Computed values

With r²SCAN with HSE06 band edges, we obtain for a Bi atom occupying an Y lattice site (BiY) in YAl3N4 in Cm, No. 8 (ordered alloy, at the chemical-potential limit that minimizes the defect formation energy, μ_Bi = 0 eV and μ_Y = -2.89 eV referenced to the elements) (remark: the host itself is unstable; the chemical potentials are unsure; the defect may not keep this charge in a larger cell; not checked against measurements) a formation energy with Fermi level at valence band top (charge -2) of 10.86 eV.

With LC-ωPBE-D3(BJ)/SMD//B3LYP-D4 with no outer waters, we obtain for the aqueous conversion of [Co(C2H2N3)(C2H3N3)(H2O)4]⁺ (octahedral, quartet, ligand bound by 2 ring N, protonated at ring N) to [Co(C2H2N3)(C2H3N3)(H2O)3]⁺ (trigonal bipyramidal, quartet, ligand bound by 2 ring N, protonated at ring N) (balanced by liquid water; ligand, in any protonation state: 1,2,4-triazole) (remark: not checked against measurements) a standard Gibbs energy change at 25 °C of 6.3 kJ/mol.

Calculations on the MoO2Br2* + H* → MoO2Br* + HBr* step on the (110) facet of tetragonal-phase MoSi2 with Mo/Si termination with r²SCAN+rVV10//rev-vdW-DF2 (remark: the same calculation in rev-vdW-DF2 missed its lab check; the saddle is mainly another motion than the bond's breaking) yield an activation barrier from the separately adsorbed reactants of 1.60 eV.

Calculations on the reaction Nb-O + NH3 → Nb-NH2 + H-O of one molecule with one Nb-O bond in amorphous Nb2O5 (at one 2.01 Å bond picked as typical, with the attacked Nb bonded to 5 O, and the leaving O to 3 Nb at angles of 105° and 124° to the bond) with r²SCAN on r²SCAN+rVV10 geometries (remark: barely checked against measurements; a learned potential made the glass; other bonds change too; probably about 0.2 eV too low, to judge by coupled cluster on molecules; the search is unsure in glasses with a metal; includes the molecule's move from another atom, where it may react more easily) yield an activation barrier (from the molecule's lowest state beside the bond) of 1.77 eV.

With DFT-HSE06, we obtain for C on O's site next to Ta on Zr's site in monoclinic ZrO2 in P21/c (charge 0, spin 1/2, on the O site with 4 Zr at a mean 2.21 Å, about C1 symmetry, nucleus: O with 3 Zr at 2.05 to 2.18 Å, 2.95 Å from the atom with the most spin) (remark: this charge is never the stable one) a net p spin on the atom (in its PAW sphere) of 0.016 electrons.

With rev-vdW-DF2, we obtain for substitutional Zr at a lattice site 1.7 Å below the ferromagnetic Ni(100) surface (remark: this method missed its lab check on pure metals) a substitution energy (Zr taken from solid Zr, Ni returned to ferromagnetic solid Ni) of -1.15 eV and a segregation energy (from the like site 5.2 Å deep, negative if this site is favored) of -0.19 eV.

Calculations on interstitial Pd in Aurivillius-phase SrBi2Ta2O9 in Cmc21 with r²SCAN with HSE06 band edges (remark: a lower state may be missing; less sure for a partly filled d or f shell; a charge may not be stable; the host's gap is unsure) yield a transition level above valence band (+1/0) of 2.61 eV and a transition level below conduction band (+1/0) of 1.15 eV.

Calculations on a vanadium atom occupying an In lattice site in indium monoarsenide (InAs) (neutral charge state, spin moment 2 μB, defect density 1×10²⁰ cm⁻³) with r²SCAN + T-matrix and Boltzmann transport (remark: this method missed its lab check; leaves out scattering by the defect's spin or reorientation; the host's gap nearly or wholly closes in this functional) yield a mean phonon-defect scattering rate from the mass change alone (0.5 THz) of 0.019 ns⁻¹, a mean phonon-defect scattering rate from the mass change alone (1 THz) of 0.44 ns⁻¹, a mean phonon-defect scattering rate from the mass change alone (1.5 THz) of 5.6 ns⁻¹ and a mean phonon-defect scattering rate from the mass change alone (2 THz) of 23 ns⁻¹.

With B3LYP-D4/C-PCM, we obtain for the intermediate minimum along the reaction coordinate for Sn–O scission by HCl in the water-solvated SnO2 model cluster Sn(OH)F2-OSn(OH)3 (3 further explicit waters, etchant at 1 mol/L, its parts already together, a path on which the metal first binds the new group; at this point: with the bond whole and a new group other than water on the metal) a Sn-O distance (bond to the leaving group) of 2.117 Å, a Sn-Cl distance (new bond) of 2.411 Å and an angle between the new bond and the bond to the leaving group of 93 degrees.

With DFT-r2SCAN, we obtain for a Ga atom (bonded to 5 O; 3.70 Å from the defect) at an O vacancy (charge +2; the missing O was bonded to 4 In; nearest metals In at 2.2 Å, In at 2.4 Å, In at 2.5 Å, In at 2.7 Å and In at 3.6 Å) in amorphous In-Ga-Zn oxide (In:Ga:Zn = 4:1:1) (remark: not checked against measurements; a learned potential made the glass; without the cell's charged background, about 0.2 eV higher per unit of positive charge; with the core hole its sign may differ) an initial-state Ga 1s binding-energy shift (relative to its element's mean in the defect-free film) of 0.20 eV and an initial-state Ga 1s binding-energy shift (relative to the same atom without the defect) of 0.20 eV.

With PBEsol + non-self-consistent spin-orbit coupling on rescaled r²SCAN geometries, we obtain for a free-standing [2-1-10] nanowire (d = 0.98 nm) of Pd2Al3 in P-3m1, No. 164 (wire stoichiometry Al12Pd8, 20 atoms in the 1D unit cell) a density of states at the Fermi level of 0.332 states/(eV atom).

With optB88-vdW//rev-vdW-DF2, we obtain for the reaction Hf(N(CH3)2)3(NH2)(Cp)* → Hf(N(CH3)2)3(Cp)* + NH2* on Hf/N-terminated HfN(100) (remark: this method puts whole depositions too far uphill) a reaction energy (each species adsorbed separately) of 0.64 eV.

With RPBE//rev-vdW-DF2, we obtain for CO* → C* + O* on Si-terminated NiSi2(111) with 15.6 Si/nm² preadsorbed (lateral cell area: 1.15 nm²) (remark: the surface itself rearranges; an adsorbed state may be short-lived; the barrier may be too high, as the path starts above the reactants' lowest state) a reverse activation barrier from the separately adsorbed products of 1.23 eV.

Calculations on a freestanding 0.62 nm (110) film of cobalt monosilicide (CoSi) in P213, No. 198 (N = 12 layers, Si-terminated both sides, cleaved 0.58 Å above the next mixed Co/Si layer, F coverage 3.7 atoms/nm² (ordered, top face only), T = 300 K, current ∥ [1-10]) with DFT-r2SCAN (remark: not checked against measurements; magnetic here, unlike the bulk, perhaps spuriously; functionals differ widely on its moments; very sensitive to the Fermi level) yield a ballistic conductance per width (Fermi level shifted by -0.2 eV) of 1.91 G₀/nm, a ballistic conductance per width (Fermi level shifted by -0.1 eV) of 1.47 G₀/nm, a ballistic conductance per width (Fermi level shifted by +0.1 eV) of 0.789 G₀/nm and a ballistic conductance per width (Fermi level shifted by +0.2 eV) of 1.92 G₀/nm.

With PBE0-D3(BJ)//ωB97X-D3(BJ), we obtain for the gas-phase protolysis SiH(N(CH3)2)3 + HI → SiI(N(CH3)2)3 + H2 (remark: the same calculation in ωB97M-V missed its lab check on activation energies; a far lower saddle may exist) an activation enthalpy at 298 K (from separated reactants, singlet path) of 90.1 kJ/mol.

Calculations on an In atom (neighbours O at 2.01, 2.10, 2.11 and 2.13 Å; nearest metal In at 3.19 Å; 2.47 Å from the defect) at an O vacancy (charge +2; the missing O was bonded to 4 In; nearest metals In at 2.3 Å, In at 2.4 Å, In at 2.5 Å, In at 2.8 Å and Zn at 3.4 Å) in amorphous In-Zn mixed oxide with a molar In-to-Zn ratio of 2:1 with HSE06 ΔSCF on r²SCAN geometries (remark: not checked against measurements; a learned potential made the glass; without the cell's charged background, about 0.2 eV higher per unit of positive charge) yield a core-level In 3d binding-energy shift (relative to its element's mean in the defect-free film) of 0.72 eV.